Calculated properties

second intermediate in the aqueous cleavage of the Mo-N bond of MoO2(OH)-NHMoO2OH (a cluster model of the oxidised surface of a nitride of Mo) by H2O2 (keeping its O-O bond), 3 further explicit waters, etchant at 1 mol/L, a path on which the metal first binds the new group; at this point: with the bond whole and a new group other than water on the metal by ωB97M-V/SMD//B3LYP-D4 => Wiberg bond index of the Mo–N bond to the leaving group 0.42, IAO charge on the central Mo atom 1.82 e, q_IAO(leaving N) -0.94 e